DFT results

[r2SCAN meta-GGA] monoclinic Na₂Al₂S₃Te [C2]: mean distance from Al to its 3 nearest neighbours = 2.258 Å
[r2SCAN meta-GGA] monoclinic lanthanum iron aluminum carbide (La₂Fe₂Al₂C) [C2/m]: mean distance from Al to its 3 nearest neighbours = 2.396 Å
[r2SCAN meta-GGA] monoclinic Ca₂La₂AlGa₃Si₄ [Cm]: mean distance from Al to its 3 nearest neighbours = 2.403 Å, mean distance from Ga to its 3 nearest neighbours = 2.410 Å